First-principles data

* gas-phase reaction Nb(NEtMe)5 → Nb(NHMe)(NEtMe)4 + C2H4: ωB97M-V//PBE0-D3(BJ) (remark: not checked against measurements) ΔH‡_298K for a single step 293.7 kJ mol⁻¹, single-step barrier height in Gibbs free energy at 298 K and 1 bar 292 kJ mol⁻¹, single-step barrier height in Gibbs free energy at 500 K and 1 bar 290 kJ mol⁻¹, single-step barrier height in Gibbs free energy at 700 K and 1 bar 289 kJ mol⁻¹
* monoclinic HfO2, pair made of a carbon substitutional on oxygen and a carbon substitutional on oxygen, in its lowest form at each charge: HSE06 hybrid DFT (remark: the supercell may bias an open shell's anisotropy; a charge isn't stable at this strain; not checked against measurements) variation in defect formation energy with Fermi level at the top of the valence band, charge state +1, isotropic volume change of +1.5% -50 meV
* amorphous gallium-zinc oxide (1:1 Ga:Zn), O atom (neighbours Ga at 1.80 Å (which has 4 O), Ga at 1.86 Å (3 O), Zn at 2.03 Å (5 O); 3.07 Å from the defect) at an O vacancy (charge +1; the missing O was bonded to 2 Ga and 1 Zn; nearest metals Ga at 1.7 Å, Ga at 2.9 Å, Zn at 3.0 Å, Ga at 3.0 Å and Ga at 3.7 Å): HSE06 on r2SCAN geometries (remark: not checked against measurements; a learned potential made the glass; this form is never the stable one in HSE06) ¹⁷O Fermi contact term -53.7 MHz, smallest-magnitude principal value of the ¹⁷O hyperfine tensor -44.2 MHz, ¹⁷O hyperfine principal value (intermediate in magnitude) -44.9 MHz, ¹⁷O hyperfine tensor eigenvalue of greatest magnitude -71.8 MHz
* bare amorphous Al2O3, Cl atom (bonded to Al, and to Al of the surface) of intact adsorbed AlMe2Cl, coverage 0.90 per nm²: PBEsol ΔSCF on r2SCAN+rVV10 geometries (remark: not checked against measurements; one small patch, and a learned potential made the glass; at best metastable, as a reacted form is lower) core-level Cl 2p3/2 binding-energy shift (relative to Cl bonded to Al in gaseous AlMe2Cl) 0.04 eV
* aqueous conversion of [CoF4(OH)(H2O)]²⁻ (octahedral, singlet) to [CoF4(OH)]²⁻ (trigonal bipyramidal, quintet), balanced by liquid water: r2SCAN-D4/SMD//B3LYP-D4 with no outer waters (remark: not checked against measurements) standard ΔG at 25 °C -28.5 kJ mol⁻¹
* C2H2 adsorbed on Si-terminated C54-TiSi2(111): RPBE//rev-vdW-DF2 (remark: the same calculation in rev-vdW-DF2 missed its lab check on binding energies) G_ads (harmonic), 10 Pa, 200 °C -0.56 eV, G_ads (harmonic), 10 Pa, 300 °C -0.30 eV, G_ads (harmonic), 10 Pa, 400 °C -0.04 eV
* amorphous gallium-zinc oxide (1:5 Ga:Zn), O atom (bonded to 1 Ga and 2 Zn; 2.84 Å from the defect) at interstitial H (charge -1; as H on metal; nearest metals Ga at 1.6 Å, Zn at 2.0 Å, Zn at 2.8 Å, Zn at 2.9 Å and Zn at 3.1 Å): LAK on r2SCAN geometries (remark: such values missed their lab check; a learned potential made the glass; usually not the lowest form at this charge; includes a lasting rearrangement of the glass) oxygen-17 quadrupolar coupling C_Q 3.07 MHz
* alpha-quartz SiO2, selenium substitutional on oxygen, charge 0: r2SCAN meta-GGA (remark: such values missed their lab check; the frozen core may make Si's shifts 10 to 20% too large) initial-state Si 2p BE shift vs. pristine bulk (one atom at 2.2 Å from the defect center, lower-valued of 2 distinct environments there) -0.05 eV, Si 2p BE(defective) − BE(pristine), initial state only, single atom, higher-valued of 2 kinds of site at 2.2 Å from the defect centre 0.02 eV, initial-state ΔBE(Si 2p) vs. defect-free crystal (single atom at r = 3.2 Å from defect center) 0.05 eV, initial-state ΔBE(Si 2p) vs. defect-free crystal (single atom at r = 3.6 Å from defect center) 0.05 eV, initial-state ΔBE(Si 2p) vs. defect-free crystal (single atom at r = 4.5 Å from defect center) 0.08 eV, initial-state ΔBE(Si 2p) vs. defect-free crystal (single atom at r = 4.8 Å from defect center) 0.06 eV
* elementary step CH3C(CH3)OH* + * → CH3C(CH2)OH* + H* on Mo(110): optB88-vdW//rev-vdW-DF2 (remark: the same calculation in rev-vdW-DF2 missed its lab check) reaction barrier measured from the adsorbed reactant 0.45 eV
* bare Ru(0001), bis(ethylcyclopentadienyl)ruthenium adsorbed on a full inhibitor layer of aniline (bound by aniline → C6H6N* + ½ H2; 1.9 per nm²), less one molecule per cell,, 1.57 nm² cell: r2SCAN+rVV10 shortest adsorbate–surface C–Ru distance (C of the adsorbate, Ru of the surface) 2.17 Å, interatomic distance of the closest molecule–surface ruthenium–ruthenium pair 2.52 Å, precursor Ru height relative to the top of the undisturbed layer (highest heavy atom) 0.0 Å, net Bader charge on the adsorbed molecule -0.59 e
* zinc-blende GeSi (F-43m), Zn on Si's site, ordered model, charge -2, no free-carrier scattering, 1e20 defects/cm³: PBEsol (partly with r2SCAN force constants) + T-matrix and Boltzmann transport (remark: the same calculation in r2SCAN missed its lab check on dopants that give free carriers; the real, disordered material conducts heat much less well) lattice thermal conductivity κ_L at 200 K 75.6 W m-1 K-1, lattice thermal conductivity κ_L at 400 K 41.1 W m-1 K-1, lattice thermal conductivity κ_L at 600 K 29.3 W m-1 K-1
* a-In–Ga–Zn–O with cation ratio In:Ga:Zn = 5:1:3, In atom (bonded to 5 O; 3.34 Å from the defect) at an O vacancy (charge 0; the missing O was bonded to 2 In and 2 Zn; nearest metals In at 1.4 Å, Zn at 1.8 Å, Zn at 2.6 Å, In at 2.6 Å and Zn at 3.1 Å): r2SCAN meta-GGA (remark: such values missed their lab check, which had only other elements; a learned potential made the glass) indium-115 quadrupolar coupling C_Q 218 MHz, EFG asymmetry parameter η 0.88
* otherwise H-passivated Si(001)-(2×1) surface, band of the bend of SiH bonded to two Si (mixed with the bend of H bonded to two Si; the lower in wavenumber of 2 such; one mode per cell) at the reacting site after the step Cl* + H* → HCl(g) (with both atoms from the first of two neighbouring top atoms that aren't dimerised (SiH-Cl and SiH-H); each site atom also has an outer H), 2.4 nm² cell: r2SCAN+rVV10 (remark: the product may have lower forms) harmonic frequency ω 477 cm⁻¹, harmonic wavenumber ν̃ of the deuterated analogue (D instead of H) 339 cm⁻¹
* bare RuAl(110), C atom (bonded to 3 H and C; one of 2 alike) of intact adsorbed SiH3(NEt2), coverage 1.00 per nm²: RPBE ΔSCF on r2SCAN+rVV10 geometries (remark: its lab check passed, but had no case like this; at best metastable, as a reacted form is lower) C 1s core-level binding energy (CLBE, Fermi-level reference, aligned to one measured peak) 284.91 eV
* gaseous MoF6: ωB97X-D3(BJ) dipole moment μ 0.00 D
* Si2N2O (amorphous), reaction Si-N + HF → Si-F + H-N of one molecule with one Si-N bond, at one 1.63 Å bond picked for a low transition state, with the attacked Si bonded to 3 N and 1 O, and the leaving N to 2 Si at an angle of 126° to the bond: PBE0-D3(BJ) on r2SCAN+rVV10 geometries (remark: a learned potential made the glass; the molecule splits at another bond first; the attacked bond doesn't fully break) computed Γ–Γ gap of the periodic cell in the product configuration 5.67 eV
* InGaZnO4:Ti (R3m, 11.1% substitution on the In site, [Ti] = 1.4×10²¹ cm⁻³), crystal with Ga and Zn in separate layers, periodic array of neutral dopants, at the undoped r2SCAN lattice, no spin-orbit coupling: r2SCAN meta-GGA (remark: not checked against measurements; its carriers are neither clearly free nor bound) mean energy of the lowest minority-spin Ti d level in the conduction band (above the valence band edge) 3.74 eV, bottom of the lowest minority-spin Ti d level in the conduction band (above the valence band edge) 3.61 eV, top of the lowest minority-spin Ti d level in the conduction band (above the valence band edge) 3.85 eV, filling of the lowest minority-spin Ti d level in the conduction band 0.0 %, share on Ti of the lowest minority-spin Ti d level in the conduction band 75 %
* a-In–Ga–Zn–O with cation ratio In:Ga:Zn = 2:1:2, O atom (neighbours Zn at 1.93 Å (which has 4 O), In at 2.09 Å (5 O), In at 2.14 Å (6 O); 2.01 Å from the defect) at an O vacancy (charge +2; the missing O was bonded to 2 In and 2 Zn; nearest metals Zn at 1.8 Å, In at 2.3 Å, Zn at 2.9 Å, In at 2.9 Å and Zn at 3.2 Å): r2SCAN with half a core hole (remark: such values missed their lab check; a learned potential made the glass) change in oxygen K-edge X-ray absorption onset energy from that of the same atom without the defect 0.05 eV, E_centroid(with defect) − E_centroid(without defect) for the same atom's O K-edge absorption -0.16 eV
* amorphous InGaZnO4 of low density (5.24 g/cm³), Zn atom (neighbours O at 1.97, 1.97 and 2.02 Å; H at 1.64 Å; nearest metal Zn at 3.10 Å; 1.64 Å from the defect) at interstitial H (charge -1; as H on metal; nearest metals Zn at 1.6 Å, In at 2.0 Å, Ga at 2.9 Å, Ga at 3.1 Å and In at 3.3 Å): r2SCAN meta-GGA (remark: not checked against measurements; a learned potential made the glass; usually not the lowest form at this charge; without the cell's charged background, about 0.2 eV higher per unit of positive charge; with the core hole its sign may differ) initial-state Zn 1s binding energy relative to the average for zinc in the defect-free film 0.01 eV, initial-state ΔBE(Zn 1s) vs. the same atom without the defect 0.04 eV
* gaseous ZnMeF, name: fluoro(methyl)zinc: B2GP-PLYP-D3(BJ)//ωB97X-D3(BJ) (remark: not checked against measurements; the ion is at best metastable) VDE of the anion 0.85 eV
* gas-phase reaction BH2(OEt) → BH3 + MeCHO: r2SCAN-D4//PBE0-D3(BJ) (remark: not checked against measurements) reaction enthalpy at 298 K 221.0 kJ mol⁻¹
* gaseous ReOF2, name: difluorooxorhenium: B2GP-PLYP-D3(BJ)//ωB97X-D3(BJ) (remark: not checked against measurements; a ground state's spin is unsure) adiabatic IP 9.72 eV, adiabatic electron affinity E_ea 1.54 eV
* amorphous indium-gallium oxide (1:2 In:Ga), In atom (neighbours O at 2.09, 2.18, 2.20 and 2.42 Å; nearest metal Ga at 3.09 Å; 2.07 Å from the defect) with the most spin in its sphere at an O vacancy (charge +1; the missing O was bonded to 1 In and 2 Ga; nearest metals In at 2.1 Å, Ga at 2.3 Å, Ga at 2.4 Å, In at 3.1 Å and Ga at 3.5 Å): HSE06 on r2SCAN geometries (remark: a learned potential made the glass; this form is never the stable one in HSE06) spin-up minus spin-down s-electron count in the atomic PAW sphere 0.228 electrons, spin-up minus spin-down p occupancy of the atom's PAW sphere 0.084 electrons, d-orbital spin population in the atom's PAW sphere 0.001 electrons
* 2H-WS2 (P6_3/mmc), strontium substitutional on tungsten, in the growth that favours it most, with chemical potentials relative to the elements of -4.94 eV for Sr and -2.74 eV for W: r2SCAN+rVV10 with HSE06 band edges (remark: not checked against measurements) energy of formation for net charge -3 with the electron chemical potential at the VBM 9.02 eV